Q: What does LAK + Landauer transport give for the Σ3 (110) twist grain boundary in CsCl-type IrAl (remark: the same calculation in r2SCAN missed its lab check on pure metals' clean boundaries)?
A: The area-normalized resistance is 16.2 fΩ m², the mean electron reflection probability is 82.0 % and the Landauer conductance per unit area is 0.05070 ×10¹⁵ S/m².

Task: estimate the LAK + Landauer transport result for fcc Rh(111) / ≈10 Å melt-quenched a-TaN / fcc Rh(111) (most stable of 3 small samples, bottom-up order, parallel close-packed rows, the two leads twinned) (remark: the same calculation in r2SCAN missed its lab check on sharp joins of pure metals; a learned potential made the glass; the film is partly ordered).
Answer: area-normalized resistance 6.91 fΩ m², mean electron reflection probability 93.9 % and Landauer conductance per unit area 0.1360 ×10¹⁵ S/m²

Task: estimate the r²SCAN + Landauer transport result for the Σ59 (553)[1-10] symmetric tilt grain boundary in bcc W (remark: this method missed its lab check; may not be converged).
Answer: area-normalized resistance 1.65 fΩ m², mean electron reflection probability 58.0 % and Landauer conductance per unit area 0.3518 ×10¹⁵ S/m²

Q: What does PBEsol + Landauer transport give for the hcp Ru(0001) / fcc Rh(111) junction (listed from the bottom up, strained by up to 0.3%, close-packed rows parallel) (remark: the same calculation in r2SCAN missed its lab check; an idealized interface)?
A: The area-normalized resistance is 0.341 fΩ m², the electron reflection coefficient R (mean), bottom Ru side incidence is 30.9 %, the mean reflection coefficient for electrons arriving from the top Rh layer is 47.5 % and the Landauer conductance per unit area is 1.149 ×10¹⁵ S/m².

Task: estimate the PBEsol + Landauer transport result for the Σ13 (52-70)[0001] symmetric tilt grain boundary in hcp Ru (remark: the same calculation in r2SCAN missed its lab check).
Answer: area-normalized resistance 0.704 fΩ m², mean electron reflection probability 50.6 % and Landauer conductance per unit area 0.7181 ×10¹⁵ S/m²

Q: What does LAK + Landauer transport give for the (20-21)[1-210] symmetric tilt grain boundary of hcp Os (remark: the same calculation in r2SCAN missed its lab check)?
A: The area-normalized resistance is 0.863 fΩ m², the mean electron reflection probability is 50.3 % and the Landauer conductance per unit area is 0.5826 ×10¹⁵ S/m².

Task: estimate the PBEsol + Landauer transport result for the hcp Ru(0001) / Al-terminated Cmmm Al2Ti(001) junction (layers listed bottom to top, 15:4 commensurate supercell, up to 1.8% strain, close-packed directions misaligned by 13° between successive crystals) (remark: the same calculation in r2SCAN missed its lab check on sharp joins of pure metals; an idealized interface).
Answer: area-normalized resistance 3.68 fΩ m², electron reflection coefficient R (mean), bottom Ru side incidence 88.9 %, R̄ (incident from the upper Al2Ti) 47.7 % and Landauer conductance per unit area 0.1856 ×10¹⁵ S/m²

Task: estimate the LAK + Landauer transport result for the asymmetric 61.9° grain boundary (1 -5 5)/(-7 -1 1) (Σ17) in fcc Cu (remark: the same calculation in r2SCAN missed its lab check).
Answer: area-normalized resistance 0.148 fΩ m², average probability that an electron coming from the (1 -5 5) grain is reflected 15.8 %, average probability that an electron coming from the (-7 -1 1) grain is reflected 13.0 % and Landauer conductance per unit area 0.9740 ×10¹⁵ S/m²

Task: estimate the r²SCAN + Landauer transport result for the fcc Ir(111)/TiN(001)/fcc Ir(111) junction with 4 atomic layers of rock-salt TiN (bottom-up layer order, 16:11:16 surface meshes in the common cell, largest strain 2.4%, in-plane misorientation of close-packed rows 4° between layers 1 and 2 and 4° between layers 2 and 3, crystal axes of the two leads aligned) (remark: this method missed its lab check on sharp joins of pure metals; an idealized interface; a lower structure may exist).
Answer: area-normalized resistance 2.62 fΩ m², mean electron reflection probability 83.3 % and Landauer conductance per unit area 0.3175 ×10¹⁵ S/m²

Q: What does r²SCAN + Landauer transport give for the Σ17 (223)[1-10] symmetric tilt grain boundary in rock-salt TaC (remark: this method missed its lab check on pure metals' clean boundaries; may not be converged)?
A: The area-normalized resistance is 1.25 fΩ m², the mean electron reflection probability is 58.5 % and the Landauer conductance per unit area is 0.4692 ×10¹⁵ S/m².

Task: estimate the LAK + Landauer transport result for the hcp Ti(0001) / C11b MoSi2(110) junction (layers listed bottom to top, 7:3 commensurate supercell, up to 0.5% strain, close-packed directions misaligned by 19° between successive crystals) (remark: the same calculation in r2SCAN missed its lab check on sharp joins of pure metals; an idealized interface; may not be converged; sensitive to the cell, as the crystal has few channels).
Answer: area-normalized resistance 11.8 fΩ m², electron reflection coefficient R (mean), bottom Ti side incidence 91.1 %, R̄ (incident from the upper MoSi2) 44.5 % and Landauer conductance per unit area 0.05727 ×10¹⁵ S/m²

Q: What does LAK + Landauer transport give for the hcp Ru(0001) / 7 atomic planes of N-terminated WC-type TaN(0001) / hcp Ru(0001) junction (stack listed bottom to top, 16:13:16 surface unit cells, maximum strain 1.4%, twist between close-packed rows of successive crystals 14° then 14°) (remark: the same calculation in r2SCAN missed its lab check on sharp joins of pure metals; an idealized interface)?
A: The area-normalized resistance is 10.6 fΩ m², the mean electron reflection probability is 94.7 % and the Landauer conductance per unit area is 0.08939 ×10¹⁵ S/m².

Task: estimate the LAK + Landauer transport result for the fcc Rh Σ17[001](530) symmetric tilt GB (remark: the same calculation in r2SCAN missed its lab check).
Answer: area-normalized resistance 0.341 fΩ m², mean electron reflection probability 44.7 % and Landauer conductance per unit area 1.311 ×10¹⁵ S/m²

Q: What does LAK + Landauer transport give for the Σ9 (114)[1-10] symmetric tilt grain boundary in L12 Al3Sc (remark: the same calculation in r2SCAN missed its lab check on pure metals' clean boundaries)?
A: The area-normalized resistance is 1.69 fΩ m², the mean electron reflection probability is 49.4 % and the Landauer conductance per unit area is 0.2916 ×10¹⁵ S/m².

Task: estimate the r²SCAN + Landauer transport result for the Σ29 (423)[11-2] symmetric tilt grain boundary in bcc Mo (remark: this method missed its lab check; may not be converged).
Answer: area-normalized resistance 0.837 fΩ m², mean electron reflection probability 50.1 % and Landauer conductance per unit area 0.5978 ×10¹⁵ S/m²

Task: estimate the PBEsol + Landauer transport result for the Si-terminated fluorite NiSi2(111) / 7 atomic planes of Ta-terminated rock-salt TaN(111) / Si-terminated fluorite NiSi2(111) junction (bottom-up layer order, 3:4:3 surface meshes in the common cell, largest strain 3%, in-plane misorientation of close-packed rows 30° between layers 1 and 2 and 30° between layers 2 and 3, crystal axes of the two leads aligned) (remark: the same calculation in r2SCAN missed its lab check on sharp joins of pure metals; an idealized interface).
Answer: area-normalized resistance 4.19 fΩ m², mean electron reflection probability 75.6 % and Landauer conductance per unit area 0.1804 ×10¹⁵ S/m²

Task: estimate the PBEsol + Landauer transport result for the fcc Rh(111)/TiC(001)/fcc Rh(111) junction with 4 atomic layers of rock-salt TiC (bottom layer first, near-coincidence cell with 15, 10 and 15 surface unit cells, strain no more than 1.4%, twist angles between neighbouring crystals' close-packed directions θ1 = 4°, θ2 = 4°, leads mutually twinned) (remark: the same calculation in r2SCAN missed its lab check on sharp joins of pure metals; an idealized interface).
Answer: area-normalized resistance 2.97 fΩ m², mean electron reflection probability 86.8 % and Landauer conductance per unit area 0.2925 ×10¹⁵ S/m²

Q: What does r²SCAN + Landauer transport give for the Σ51 (551)[1-10] symmetric tilt grain boundary in fcc Ag (remark: this method missed its lab check)?
A: The area-normalized resistance is 0.129 fΩ m², the mean electron reflection probability is 10.4 % and the Landauer conductance per unit area is 0.8085 ×10¹⁵ S/m².

Task: estimate the PBEsol + Landauer transport result for the bcc Mo(110) / C11b MoSi2(110) junction (layers listed bottom to top, 10:4 commensurate supercell, up to 0.7% strain, close-packed directions misaligned by 4° between successive crystals) (remark: the same calculation in r2SCAN missed its lab check on sharp joins of pure metals; an idealized interface; sensitive to the cell, as the crystal has few channels).
Answer: area-normalized resistance 8.84 fΩ m², electron reflection coefficient R (mean), bottom Mo side incidence 93.8 %, R̄ (incident from the upper MoSi2) 38.1 % and Landauer conductance per unit area 0.07460 ×10¹⁵ S/m²

Task: estimate the PBEsol + Landauer transport result for the Rh/Re/Rh sandwich with fcc (111) leads and a 4-plane hcp Re(0001) spacer (bottom to top, strain up to 1.7%, close-packed rows parallel, leads aligned) (remark: the same calculation in r2SCAN missed its lab check on sharp joins of pure metals; an idealized interface; a lower structure may exist).
Answer: area-normalized resistance 1.15 fΩ m², mean electron reflection probability 71.6 % and Landauer conductance per unit area 0.6224 ×10¹⁵ S/m²

Q: What does LAK + Landauer transport give for the (110)/(110) interface of body-centered cubic molybdenum and CsCl-type OsAl (bottom → top, 4:2 surface cells, ε_max = 2.6%, close-packed rows ∥) (remark: the same calculation in r2SCAN missed its lab check on sharp joins of pure metals; an idealized interface)?
A: The area-normalized resistance is 3.10 fΩ m², the electron reflection coefficient R (mean), bottom Mo side incidence is 78.5 %, the R̄ (incident from the upper OsAl) is 79.9 % and the Landauer conductance per unit area is 0.2555 ×10¹⁵ S/m².

Task: estimate the r²SCAN + Landauer transport result for the C11b MoSi2(110) / Si-terminated fluorite NiSi2(111) junction (bottom → top, 3:4 surface cells, ε_max = 1.5%, close-packed rows ∥) (remark: this method missed its lab check on sharp joins of pure metals; an idealized interface; sensitive to the cell, as the crystal has few channels; a lower structure may exist).
Answer: area-normalized resistance 9.96 fΩ m², average reflection probability for electrons incident from the lower MoSi2 42.1 %, R̄ (incident from the upper NiSi2) 88.0 % and Landauer conductance per unit area 0.06529 ×10¹⁵ S/m²

Task: estimate the LAK + Landauer transport result for the C40-TaSi2(0001)/Cl (6.7 nm⁻²)/C40-TaSi2(0001) structure (bottom-to-top order, close-packed directions parallel) (remark: the same calculation in r2SCAN missed its lab check on sharp joins of pure metals; an idealized interface).
Answer: area-normalized resistance 10.7 fΩ m², mean electron reflection probability 78.2 % and Landauer conductance per unit area 0.07335 ×10¹⁵ S/m²

Q: What does PBEsol + Landauer transport give for the Σ29 (730)[001] symmetric tilt grain boundary in fcc Ir (remark: the same calculation in r2SCAN missed its lab check)?
A: The area-normalized resistance is 0.672 fΩ m², the mean electron reflection probability is 58.1 % and the Landauer conductance per unit area is 0.8654 ×10¹⁵ S/m².

Q: What does r²SCAN + Landauer transport give for the Mo-terminated A15 Mo3Al(001) / 8.2 O atoms per nm² / AlMo2-terminated A15 Mo3Al(001) junction (bottom-to-top order, close-packed directions parallel) (remark: this method missed its lab check on sharp joins of pure metals; an idealized interface; it has moments that may be an artifact; a lower structure may exist)?
A: The area-normalized resistance is 2.91 fΩ m², the mean electron reflection probability is 62.1 % and the Landauer conductance per unit area is 0.2137 ×10¹⁵ S/m².

Task: estimate the PBEsol + Landauer transport result for the Σ5 (001) twist grain boundary in fcc Al (remark: the same calculation in r2SCAN missed its lab check).
Answer: area-normalized resistance 0.223 fΩ m², mean electron reflection probability 25.6 % and Landauer conductance per unit area 1.147 ×10¹⁵ S/m²

Task: estimate the r²SCAN + Landauer transport result for 14.3 O atoms per nm² between two CsCl-type RuAl(110) crystals (bottom-to-top order, close-packed directions parallel) (remark: this method missed its lab check on sharp joins of pure metals; an idealized interface; it has moments that may be an artifact; a lower structure may exist).
Answer: area-normalized resistance 7.30 fΩ m², mean electron reflection probability 90.8 % and Landauer conductance per unit area 0.1244 ×10¹⁵ S/m²

Q: What does r²SCAN + Landauer transport give for 6.7 O atoms per nm² between two CsCl-type RuSi(110) crystals (bottom-to-top order, close-packed directions parallel) (remark: this method missed its lab check on sharp joins of pure metals; an idealized interface; a lower structure may exist)?
A: The area-normalized resistance is 7.16 fΩ m², the mean electron reflection probability is 75.5 % and the Landauer conductance per unit area is 0.1053 ×10¹⁵ S/m².

Task: estimate the r²SCAN + Landauer transport result for the bcc-Mo(110)/B20-PtAl(001) heterointerface (layers listed bottom to top, 20:6 commensurate supercell, up to 1% strain, close-packed directions misaligned by 6° between successive crystals) (remark: this method missed its lab check on sharp joins of pure metals; an idealized interface).
Answer: area-normalized resistance 6.64 fΩ m², electron reflection coefficient R (mean), bottom Mo side incidence 90.8 %, R̄ (incident from the upper PtAl) 48.4 % and Landauer conductance per unit area 0.1048 ×10¹⁵ S/m²

Task: estimate the LAK + Landauer transport result for the hcp Ru(0001) / 7.3 N atoms per nm² / CsCl-type NiAl(110) junction (bottom → top, 13:7 surface cells, ε_max = 1.1%, close-packed rows ∥) (remark: the same calculation in r2SCAN missed its lab check on sharp joins of pure metals; an idealized interface; a lower structure may exist).
Answer: area-normalized resistance 1.57 fΩ m², electron reflection coefficient R (mean), bottom Ru side incidence 75.0 %, R̄ (incident from the upper NiAl) 58.5 % and Landauer conductance per unit area 0.4248 ×10¹⁵ S/m²

Task: estimate the r²SCAN + Landauer transport result for the Σ13 (510)[001] symmetric tilt grain boundary in CsCl-type NiAl (remark: this method missed its lab check on pure metals' clean boundaries).
Answer: area-normalized resistance 0.476 fΩ m², mean electron reflection probability 32.0 % and Landauer conductance per unit area 0.6722 ×10¹⁵ S/m²

Task: estimate the r²SCAN + Landauer transport result for the CsCl-type RhAl(110) / CsCl-type IrAl(110) junction (bottom-up, ≤ 0.3% lattice strain, aligned close-packed directions) (remark: this method missed its lab check on sharp joins of pure metals; an idealized interface).
Answer: area-normalized resistance 1.77 fΩ m², average reflection probability for electrons incident from the lower RhAl 46.3 %, R̄ (incident from the upper IrAl) 30.8 % and Landauer conductance per unit area 0.2181 ×10¹⁵ S/m²